Calculations on NaV4O8 (P41) (element: Na) with r2SCAN+U yield a V_avg for complete Na removal of 2.83 V.